Formula & Functional & Shortest tungsten-tungsten distance [Å] \\
\hline
the Σ9 (110) twist grain boundary in bcc W & r2SCAN & 2.57 \\